Computed values

According to r2SCAN+rVV10, the etch step H(g) → H (on the site's neighbour Si), with the surface's Si-Si parted (the first reaction of H• near the Ge-Si back bond of (*Ge)(*Si)(*SiH)GeH) on hydrogen-passivated Si0.5Ge0.5(100)-2×1 surface with a single H bonded to every dimer atom (near the site: one Si that starts bonded to Si at 2.34, Si at 2.36, Si at 2.39 and Ge at 2.40 Å, 1.22 nm² cell) (remark: one random arrangement of the alloy) has an outward dipole moment of the cell with the products adsorbed, relative to the unreacted surface of -0.07 e Å.